tetragonal Rb5NaO2Te (P4/mmm, No. 123), chlorine dopant on a tellurium site, on 1 of 4 sublattice sites
functional: PET-OMat-S (machine-learned potential)
substitution energy: -1.06 eV

tetragonal Cu3SbSe4 (I-42m, No. 121), vanadium dopant on an antimony site, on 1 of 4 sublattice sites
functional: TM
remark: doubtful: it includes the strain energy of another functional's geometry
substitution energy: -0.98 eV

orthorhombic Cs2AuBi (Cmcm, No. 63), antimony dopant on a bismuth site, on 1 of 8 sublattice sites
functional: hybrid DFT (HSE06)
remark: doubtful: it includes the strain energy of another functional's geometry
substitution energy: -0.29 eV

tetragonal Sr2ScIr4Ge3 (P-4m2, No. 115), antimony dopant on a germanium site (4-fold site), on 1 of 12 sublattice sites
functional: SOGGA
substitution energy: -0.35 eV

C40 chromium disilicide (P6_222, No. 180), hafnium dopant on a chromium site, on 1 of 9 sublattice sites
functional: DFT (PBEsol)
substitution energy: 0.98 eV

tetragonal Sc2TiMnSi2 (P-4m2, No. 115), chromium dopant on a manganese site, on 1 of 4 sublattice sites
functional: SevenNet-l3i5 (machine-learned potential)
substitution energy: 0.14 eV

tetragonal In7As5Sb2 (I-4m2, No. 119), tin dopant on an indium site (site 4 of 4), on 1 of 14 sublattice sites
functional: DFT (PBEsol)
substitution energy: 0.71 eV

cubic RhSn2 (Fm-3m, No. 225), bismuth dopant on a tin site, on 1 of 16 sublattice sites
functional: AM05
remark: doubtful
substitution energy: 0.54 eV

monoclinic Ru3Pt4NiAl4 (Cm, No. 8), copper dopant on a platinum site (next to 3 Al and 5 Ru), on 1 of 12 sublattice sites
functional: PET-OMAD-S (machine-learned potential)
substitution energy: 1.09 eV

monoclinic SrCa8Mg4 (C2/m, No. 12), tantalum dopant on a calcium site (14-fold site), on 1 of 16 sublattice sites
functional: N12
remark: doubtful: it includes the strain energy of another functional's geometry
substitution energy: 3.58 eV

monoclinic Ga5AlAs5Sb (Cm, No. 8), phosphorus dopant on an antimony site, on 1 of 4 sublattice sites
functional: r2SCAN+SOC
remark: doubtful: it includes the strain energy of another functional's geometry
substitution energy: -0.76 eV

hexagonal PdPtSn (P-62m, No. 189), aluminum dopant on a tin site (next to 6 Pd and 3 Pt), on 1 of 9 sublattice sites
functional: hybrid DFT (HSE06)
remark: doubtful: it includes the strain energy of another functional's geometry
substitution energy: -0.82 eV

monoclinic In2Al5P2As5 (Cm, No. 8), mercury dopant on an indium site (next to 4 As), on 1 of 6 sublattice sites
functional: DFT (PBEsol)
remark: doubtful
substitution energy: 1.07 eV

tetragonal Mg3HfAu4 (P4/mmm, No. 123), silver dopant on a magnesium site (site 1 of 2), on 1 of 12 sublattice sites
functional: hybrid DFT (HSE06)
substitution energy: 1.02 eV

orthorhombic BaPdCuGa2 (Cmme, No. 67), nickel dopant on a palladium site, on 1 of 6 sublattice sites
functional: PET-OMat-S (machine-learned potential)
substitution energy: 0.94 eV

monoclinic YCuSe2 (P2_1/c, No. 14), strontium dopant on an yttrium site, on 1 of 8 sublattice sites
functional: DFT (r2SCAN)
substitution energy: 1.08 eV